Computed values

- gaseous Ta(NEt2)2⁻, anion of: bis(diethylamido)tantalum: ωB97M-V//ωB97X-D3(BJ) (remark: a ground state's spin is unsure) GS spin multiplicity 3
- gaseous MoSF2⁻, anion of: difluorosulfidomolybdenum: ωB97M-V//ωB97X-D3(BJ) GS spin multiplicity 4
- gaseous WS⁻, anion of: tungsten monosulfide: ωB97M-V//ωB97X-D3(BJ) (remark: a ground state's spin is unsure) GS spin multiplicity 4
- gaseous PF2: ωB97M-V//PBE0-D3(BJ) multiplicity of the most stable spin state 2
- gaseous ReMe, name: methylrhenium: ωB97M-V//ωB97X-D3(BJ) GS spin multiplicity 5
- gaseous SiEt(OMe), name: ethyl(methoxo)silicon: ωB97M-V//ωB97X-D3(BJ) GS spin multiplicity 1
- gaseous Si(O)(NH2)3: ωB97M-V//ωB97X-D3(BJ) GS spin multiplicity 2
- gaseous NMe, name: methylnitrogen: ωB97M-V//ωB97X-D3(BJ) GS spin multiplicity 3